Computed values

ordered CaTe0.25Se0.25S0.5 (space group R-3m, #166) by DFT (r2SCAN) => magnetic moment per atom 0.00 μB per atom
LaKP2Se6 (space group P2_1, #4) by r2SCAN+rVV10 => magnetic moment per atom 0.00 μB per atom
BaGe2 (space group P63/mmc) by DFT (r2SCAN) => magnetic moment per atom 0.00 μB per atom
In3SbAs2 (space group Imm2, #44) by DFT (r2SCAN) => magnetic moment per atom 0.00 μB per atom
CaCr2O4 (space group P21/m) by r2SCAN+U => magnetic moment per atom 0.00 μB per atom
Zr5S9F2 (space group C2/m, #12) by DFT (r2SCAN) => magnetic moment per atom 0.00 μB per atom
FeSO4 (space group Cmcm) by DFT-PBEsol => magnetic moment per atom 0.00 μB per atom
Ba2LuWO6 (space group R-3m) by r2SCAN+U => magnetic moment per atom 0.00 μB per atom
tetragonal double perovskite barium yttrium tantalate by DFT (r2SCAN) => magnetic moment per atom 0.00 μB per atom
NiMnAs (space group P4/nmm, #129) by DFT-PBE => magnetic moment per atom 0.00 μB per atom
CsCl-type titanium nitride by DFT-PBE => magnetic moment per atom 0.00 μB per atom
ScHS (space group P-6m2, #187) by r2SCAN+rVV10 => magnetic moment per atom 0.00 μB per atom
Ti10MgH8 (space group Immm, #71) by DFT-PBE => magnetic moment per atom 0.00 μB per atom
AlKP2S6 (space group Fdd2, #43) by DFT (r2SCAN) => magnetic moment per atom 0.00 μB per atom
RuCoSb3As (space group C2/m, #12) by DFT (r2SCAN) => magnetic moment per atom 0.00 μB per atom
sodium triborate (space group P1, #1) by DFT (r2SCAN) => magnetic moment per atom 0.00 μB per atom